DFT results

1. gas-phase reaction AlMe2(SiCl3) → AlMe2 + SiCl3: r2SCAN-D4//PBE0-D3(BJ) (remark: not checked against measurements) bond dissociation enthalpy at 298 K 282.7 kJ/mol
2. gas-phase reaction SiCl3I → SiCl3 + I: r2SCAN-D4//PBE0-D3(BJ) bond dissociation enthalpy at 298 K 283.7 kJ/mol
3. the gas-phase reaction SnH3F → SnH2F + H: CCSD(T)//PBE0-D3(BJ) bond dissociation enthalpy at 298 K 318.2 kJ/mol
4. gas-phase reaction AlF2Cl → AlF2 + Cl: CCSD(T)//PBE0-D3(BJ) (remark: not checked against measurements) bond dissociation enthalpy at 298 K 482.6 kJ/mol
5. the gas-phase reaction BCl2(NH2) → BCl(NH2) + Cl: ωB97M-V//PBE0-D3(BJ) (remark: not checked against measurements) bond dissociation enthalpy at 298 K 513.3 kJ/mol, Gibbs energy of reaction at 298 K and 1 bar 471 kJ/mol, Gibbs energy of reaction at 500 K and 1 bar 442 kJ/mol, Gibbs energy of reaction at 700 K and 1 bar 413 kJ/mol
6. the gas-phase reaction Rh(iPr-amd)(CO)2 → Rh(CO)2 + iPr-amd, iPr-amd: N,N'-diisopropylacetamidinato: ωB97M-V//PBE0-D3(BJ) (remark: not checked against measurements; unsure, as CCSD(T) disagrees) bond dissociation enthalpy at 298 K 384.4 kJ/mol, Gibbs energy of reaction at 298 K and 1 bar 321 kJ/mol, Gibbs energy of reaction at 500 K and 1 bar 275 kJ/mol, Gibbs energy of reaction at 700 K and 1 bar 229 kJ/mol
7. the gas-phase reaction Si(NMe2)3(NEt2) → Si(NMe2)2(NEt2) + NMe2: PBE0-D3(BJ) (remark: not checked against measurements) bond dissociation enthalpy at 298 K 389.4 kJ/mol, reaction entropy at 298 K and 1 bar 219 J/(mol K)
8. the gas-phase reaction SiF3 → SiF2 + F: r2SCAN-D4//PBE0-D3(BJ) bond dissociation enthalpy at 298 K 465.3 kJ/mol
9. gas-phase reaction BH2Et → BHEt + H: CCSD(T)//PBE0-D3(BJ) (remark: not checked against measurements) bond dissociation enthalpy at 298 K 434.2 kJ/mol
10. gas-phase reaction ZrCl3(NH2) → ZrCl2(NH2) + Cl: PBE0-D3(BJ) (remark: not checked against measurements) bond dissociation enthalpy at 298 K 478.2 kJ/mol, reaction entropy at 298 K and 1 bar 120 J/(mol K)
11. gas-phase reaction Mo(CO)5(PF3) → Mo(CO)4(PF3) + CO: CCSD(T)//PBE0-D3(BJ) bond dissociation enthalpy at 298 K 163.0 kJ/mol
12. the gas-phase reaction GaMe2(vinyl) → GaMe2 + vinyl: r2SCAN-D4//PBE0-D3(BJ) (remark: not checked against measurements) bond dissociation enthalpy at 298 K 327.4 kJ/mol
13. the gas-phase reaction AlF2 → AlF + F: ωB97M-V//PBE0-D3(BJ) (remark: not checked against measurements) bond dissociation enthalpy at 298 K 418.6 kJ/mol, Gibbs energy of reaction at 298 K and 1 bar 386 kJ/mol, Gibbs energy of reaction at 500 K and 1 bar 364 kJ/mol, Gibbs energy of reaction at 700 K and 1 bar 341 kJ/mol
14. the gas-phase reaction Bi(iBu)Cl2 → BiCl2 + iBu: r2SCAN-D4//PBE0-D3(BJ) (remark: not checked against measurements) bond dissociation enthalpy at 298 K 185.0 kJ/mol
15. gas-phase reaction SiCl3(SH) → SiCl3 + SH: ωB97M-V//PBE0-D3(BJ) (remark: not checked against measurements) bond dissociation enthalpy at 298 K 378.7 kJ/mol, Gibbs energy of reaction at 298 K and 1 bar 334 kJ/mol, Gibbs energy of reaction at 500 K and 1 bar 303 kJ/mol, Gibbs energy of reaction at 700 K and 1 bar 273 kJ/mol
16. the gas-phase reaction Cu(iPr-amd) → Cu + iPr-amd, iPr-amd: N,N'-diisopropylacetamidinato: ωB97M(2)//PBE0-D3(BJ) (remark: not checked against measurements) bond dissociation enthalpy at 298 K 283.5 kJ/mol
17. gas-phase reaction WCp(CO)2(NO) → WCp(CO)(NO) + CO: r2SCAN-D4//PBE0-D3(BJ) (remark: this method missed its lab check; a ground state's spin is unsure) bond dissociation enthalpy at 298 K 281.5 kJ/mol
18. gas-phase reaction SiF3(OH) → SiF2(OH) + F: r2SCAN-D4//PBE0-D3(BJ) bond dissociation enthalpy at 298 K 664.6 kJ/mol
19. gas-phase reaction ZnMe(NEt2) → Zn(NEt2) + Me: ωB97M(2)//PBE0-D3(BJ) (remark: the same calculation in ωB97M-V missed its lab check) bond dissociation enthalpy at 298 K 326.4 kJ/mol
20. gas-phase reaction Hf(MeCp)(NEtMe)3 → Hf(MeCp)(NEtMe)2 + NEtMe: r2SCAN-D4//PBE0-D3(BJ) (remark: not checked against measurements) bond dissociation enthalpy at 298 K 348.1 kJ/mol
21. gas-phase reaction Cr(hfac)3 → Cr(hfac)2 + hfac, hfac: hexafluoroacetylacetonato: r2SCAN-D4//PBE0-D3(BJ) (remark: not checked against measurements) bond dissociation enthalpy at 298 K 365.3 kJ/mol
22. gas-phase reaction AlCpMe2 → AlMe2 + Cp: ωB97M(2)//PBE0-D3(BJ) (remark: not checked against measurements) bond dissociation enthalpy at 298 K 342.9 kJ/mol
23. gas-phase reaction SeH(NHMe) → SeH + NHMe: PBE0-D3(BJ) (remark: not checked against measurements) bond dissociation enthalpy at 298 K 214.5 kJ/mol, reaction entropy at 298 K and 1 bar 152 J/(mol K)
24. gas-phase reaction Si(OMe)3(dmp) → Si(OMe)3 + dmp, dmp: 3-dimethylaminopropyl: CCSD(T)//PBE0-D3(BJ) (remark: not checked against measurements) bond dissociation enthalpy at 298 K 395.6 kJ/mol
25. gas-phase reaction Pb(NH2)2 → Pb(NH2) + NH2: CCSD(T)//PBE0-D3(BJ) (remark: not checked against measurements) bond dissociation enthalpy at 298 K 252.9 kJ/mol
26. the gas-phase reaction CoI2 → CoI + I: PBE0-D3(BJ) (remark: spin-orbit coupling is treated only roughly) bond dissociation enthalpy at 298 K 285.6 kJ/mol, reaction entropy at 298 K and 1 bar 122 J/(mol K)
27. gas-phase reaction PtMe2(PMe3)2 → PtMe2(PMe3) + PMe3: PBE0-D3(BJ) (remark: not checked against measurements) bond dissociation enthalpy at 298 K 192.2 kJ/mol, reaction entropy at 298 K and 1 bar 202 J/(mol K)
28. gas-phase reaction W(PF3)3 → W(PF3)2 + PF3: PBE0-D3(BJ) (remark: this method missed its lab check) bond dissociation enthalpy at 298 K 285.7 kJ/mol, reaction entropy at 298 K and 1 bar 220 J/(mol K)
29. gas-phase reaction Hf(NMe2)3(hmds) → Hf(NMe2)3 + hmds, hmds: bis(trimethylsilyl)amido: r2SCAN-D4//PBE0-D3(BJ) (remark: not checked against measurements) bond dissociation enthalpy at 298 K 453.3 kJ/mol
30. the gas-phase reaction ZnMe → Zn + Me: ωB97M(2)//PBE0-D3(BJ) bond dissociation enthalpy at 298 K 72.2 kJ/mol
31. gas-phase reaction IrCl(PF3)2 → IrCl(PF3) + PF3: ωB97M-V//PBE0-D3(BJ) (remark: not checked against measurements; unsure, as CCSD(T) disagrees; spin-orbit coupling is treated only roughly) bond dissociation enthalpy at 298 K 235.3 kJ/mol, Gibbs energy of reaction at 298 K and 1 bar 177 kJ/mol, Gibbs energy of reaction at 500 K and 1 bar 136 kJ/mol, Gibbs energy of reaction at 700 K and 1 bar 95 kJ/mol
32. gas-phase reaction BiMe2(SH) → BiMe2 + SH: ωB97M(2)//PBE0-D3(BJ) (remark: not checked against measurements) bond dissociation enthalpy at 298 K 248.8 kJ/mol